DFT results

Task: estimate the r2SCAN+U, fully quasi-harmonic result for NiMo2O7 (R-3).
Answer: r2SCAN+U full-QHA orientation-averaged linear expansion coefficient α_L(300 K) 12.2 10⁻⁶/K